Simulation summary

GaAl$_{2}$N$_{3}$ (#8), neutral interstitial copper (Cu$_{\mathrm{i}}$), supercell size: 24 atoms by DFT-PBEsol => maximum host-atom displacement Δr$_{max}$ 0.147 Å
ordered Sn$_{0.2}$Si$_{0.8}$C (#8), neutral silicon self-interstitial (Si$_{\mathrm{i}}$), supercell size: 30 atoms by DFT (LDA) => maximum host-atom displacement Δr$_{max}$ 1.097 Å
6R-CaSi2 (R-3m), neutral Si interstitial, 24-atom cell by DFT-r2SCAN => maximum host-atom displacement Δr$_{max}$ 2.085 Å
MnTe (P63/mmc), neutral C interstitial, 32-atom cell by DFT-PBEsol (remark: not the ground state) => maximum host-atom displacement Δr$_{max}$ 0.559 Å
Hf$_{3}$NbO$_{8}$ (#25), neutral oxygen-site vacancy (VO) (site 6 of 6), supercell size: 24 atoms by DFT-PBE => maximum host-atom displacement Δr$_{max}$ 0.108 Å
rocksalt rubidium bromide, neutral interstitial hydrogen (H$_{\mathrm{i}}$), supercell size: 32 atoms by DFT-PBEsol => maximum host-atom displacement Δr$_{max}$ 0.004 Å
PbSi$_{3}$C$_{4}$ (#25), neutral carbon-site vacancy (VC) (next to 2 Si), supercell size: 32 atoms by DFT-PBEsol => maximum host-atom displacement Δr$_{max}$ 0.251 Å
ordered Ge$_{0.25}$Si$_{0.75}$O$_{2}$ (#65), neutral oxygen self-interstitial (O$_{\mathrm{i}}$), supercell size: 24 atoms by DFT-r2SCAN => maximum host-atom displacement Δr$_{max}$ 0.682 Å
MgY (#187), neutral interstitial carbon (C$_{\mathrm{i}}$), supercell size: 24 atoms by DFT-r2SCAN (remark: doubtful: the cells may differ in a second way, such as a distortion that only some of them made, so their differences needn't come from the stated change) => maximum host-atom displacement Δr$_{max}$ 1.698 Å
zinc-blende SiGe (F-43m), neutral F interstitial, 32-atom cell by DFT-PBEsol => maximum host-atom displacement Δr$_{max}$ 0.828 Å
ordered Cd$_{0.5}$Zn$_{0.5}$S (#156), neutral sulfur self-interstitial (S$_{\mathrm{i}}$), supercell size: 32 atoms by DFT-PBEsol => maximum host-atom displacement Δr$_{max}$ 1.132 Å
Ga$_{2}$AlPAs$_{2}$ (#6), neutral gallium self-interstitial (Ga$_{\mathrm{i}}$), supercell size: 24 atoms by DFT-PBEsol => maximum host-atom displacement Δr$_{max}$ 0.173 Å
ordered HfS$_{0.5}$Se$_{1.5}$ (#156), neutral hafnium self-interstitial (Hf$_{\mathrm{i}}$), supercell size: 24 atoms by PBE+D3(BJ) => maximum host-atom displacement Δr$_{max}$ 0.167 Å
Li$_{4}$SbVO$_{6}$ (#5), neutral oxygen self-interstitial (O$_{\mathrm{i}}$), supercell size: 36 atoms by DFT-PBE => maximum host-atom displacement Δr$_{max}$ 0.930 Å
cadmium silicon diphosphide (#156), neutral interstitial copper (Cu$_{\mathrm{i}}$), supercell size: 36 atoms by DFT (LDA) => maximum host-atom displacement Δr$_{max}$ 0.405 Å
Be$_{4}$TeO$_{7}$ (#216), neutral interstitial hydrogen (H$_{\mathrm{i}}$), supercell size: 48 atoms by DFT-PBEsol => maximum host-atom displacement Δr$_{max}$ 0.267 Å